Calculated properties

With r2SCAN, we obtain for In7GaGeP7 [P1] (far pair) (remark: doubtful) a total spin magnetic moment of the cell of 0.227 μ_B and a largest local magnetic moment (spin contribution) of 0.068 μ_B.

With r2SCAN+D3(BJ), we obtain for Sn on the Bi site (next to 3 Se and 3 Te) in monoclinic BiSbSeTe$_2$ [Cm, no. 8] (sublattice concentration 1/6) (remark: doubtful: the moment doesn't fit the electron count, so bands are partly filled on this k-mesh) a total spin magnetic moment of the cell of 0.780 μ_B and a largest local magnetic moment (spin contribution) of 0.116 μ_B.

With LDA, we obtain for a neutral missing Tl atom (9-fold site) in orthorhombic FeTl$_3$Cl$_5$ [Fmmm, no. 69] (36-site supercell) a total spin magnetic moment of the cell of 17 μ_B and a largest local magnetic moment (spin contribution) of 3.430 μ_B.

With r2SCAN+rVV10, we obtain for Te on the S site (site 1 of 4) in monoclinic CoLi$_2$GeS$_4$ [Pc, no. 7] (sublattice concentration 1/16) a total spin magnetic moment of the cell of 12 μ_B and a largest local magnetic moment (spin contribution) of 2.459 μ_B.

With DD-PBE0, we obtain for Ir on the Se site (site 2 of 2) in hexagonal gallium selenide [P$\bar{6}$m2, no. 187] (25% Ir doping) a total spin magnetic moment of the cell of 1 μ_B.

With r2SCAN, we obtain for Sn on the Y site in M'-yttrium tantalate (sublattice concentration 1/4) a total spin magnetic moment of the cell of 1 μ_B and a largest local magnetic moment (spin contribution) of 0.242 μ_B.

With PBEsol+D3, we obtain for Sn on the P site (site 4 of 5) in triclinic Al$_2$In$_4$P$_5$Sb [P1, no. 1] (sublattice concentration 1/10) (remark: doubtful) a total spin magnetic moment of the cell of 0.393 μ_B and a largest local magnetic moment (spin contribution) of 0.057 μ_B.

Calculations on a cadmium substitutional on indium (Cd(In)) (site 1 of 2) in CsI6In2La [R3] (12.5% Cd) with optPBE-vdW (remark: doubtful: the moment doesn't fit the electron count, so bands are partly filled on this k-mesh) yield a total spin magnetic moment of the cell of 0.781 μ_B and a largest local magnetic moment (spin contribution) of 0.212 μ_B.

With PBEsol, we obtain for a neutral missing Mg atom (site 1 of 2) in triclinic Mg$_2$Ba$_2$Sb$_3$ [P$\bar{1}$, no. 2] (28-site supercell) (remark: doubtful: the moment doesn't fit the electron count, so bands are partly filled on this k-mesh) a total spin magnetic moment of the cell of 0.914 μ_B and a largest local magnetic moment (spin contribution) of 0.142 μ_B.

With AM05+U, we obtain for In on the vanadium site in monoclinic calcium metavanadate [C2/m, no. 12] (sublattice concentration 1/6) a total spin magnetic moment of the cell of 1.999 μ_B and a largest local magnetic moment (spin contribution) of 0.701 μ_B.

Calculations on W substituting for Sn in Cu2HgSnTe4 [I-42m] (1 in 4) with LDA (remark: doubtful: the moment doesn't fit the electron count, so bands are partly filled on this k-mesh) yield a total spin magnetic moment of the cell of 0.521 μ_B and a largest local magnetic moment (spin contribution) of 0.337 μ_B.

With r2SCAN+rVV10, we obtain for Rb on the Sr site in tetragonal TaCrSr$_2$O$_6$ [I4/m, no. 87] (sublattice concentration 1/8) (remark: not the ground state) a total spin magnetic moment of the cell of 11 μ_B and a largest local magnetic moment (spin contribution) of 2.318 μ_B.

Calculations on a neutral yttrium vacancy defect (Vac(Y)) in Na2ScSe4Y [P2/m] (32-atom cell) with SCAN+rVV10 yield a total spin magnetic moment of the cell of 2.993 μ_B and a largest local magnetic moment (spin contribution) of 0.341 μ_B.

With r2SCAN, we obtain for Mo on the Ti site in orthorhombic perovskite BTO (sublattice concentration 1/8) a total spin magnetic moment of the cell of 2 μ_B.

Calculations on B on the Si site in orthorhombic CdLi$_2$SiO$_4$ [Pmn2$_1$, no. 31] (sublattice concentration 1/4) with r2SCAN yield a total spin magnetic moment of the cell of 1 μ_B and a largest local magnetic moment (spin contribution) of 0.443 μ_B.

Calculations on Cr on the Sc site in rock-salt scandium monosulfide (sublattice concentration 1/16) with HSE06 (remark: doubtful: the k-mesh, or the interpolation on it, may be too coarse) yield a total spin magnetic moment of the cell of 4.782 μ_B.

With EV93, we obtain for a neutral missing Mg atom (site 3 of 3) in monoclinic ordered Mg$_{0.75}$Zn$_{0.25}$O [C2/m, no. 12] (32-site supercell) (remark: doubtful: the moment doesn't fit the electron count, so bands are partly filled on this k-mesh) a total spin magnetic moment of the cell of 0.730 μ_B and a largest local magnetic moment (spin contribution) of 0.144 μ_B.

Calculations on Si on the P site in trigonal AlGaPAs [P3m1, no. 156] (sublattice concentration 1/9) with PBEsol+D3 (remark: doubtful) yield a total spin magnetic moment of the cell of 0.000 μ_B and a largest local magnetic moment (spin contribution) of 0.000 μ_B.

Calculations on a neutral missing Sn atom in cubic HgSnCs$_2$Br$_6$ [Fm$\bar{3}$m, no. 225] (40-site supercell) with HSE06 (remark: doubtful) yield a total spin magnetic moment of the cell of 2 μ_B.

With PBEsol, we obtain for neutral Ga on the P site (next to 4 In) in orthorhombic GaIn$_2$P$_3$ [Pmn2$_1$, no. 31] (24-site supercell) (remark: doubtful) a total spin magnetic moment of the cell of 0.207 μ_B and a largest local magnetic moment (spin contribution) of 0.028 μ_B.

Calculations on Y on the Mg site in wurtzite magnesium telluride (sublattice concentration 1/24) with mBEEF yield a total spin magnetic moment of the cell of 1 μ_B and a largest local magnetic moment (spin contribution) of 0.527 μ_B.

With PBEsol, we obtain for a neutral interstitial Li atom in cubic MnMgRb$_2$F$_6$ [Fm$\bar{3}$m, no. 225] (40-site supercell) a total spin magnetic moment of the cell of 19.07 μ_B and a largest local magnetic moment (spin contribution) of 4.153 μ_B.

Calculations on Mn substituting for Si in hexagonal WSi2 [P6222] (1 in 18) with r2SCAN+rVV10 (remark: doubtful: the moment doesn't fit the electron count, so bands are partly filled on this k-mesh) yield a total spin magnetic moment of the cell of 3.612 μ_B and a largest local magnetic moment (spin contribution) of 3.496 μ_B.

With r2SCAN+rVV10, we obtain for Fe substituting for Zn (site 3 of 4) in Zn6SSe5 [Pmm2] (1 in 24) a total spin magnetic moment of the cell of 4 μ_B and a largest local magnetic moment (spin contribution) of 3.429 μ_B.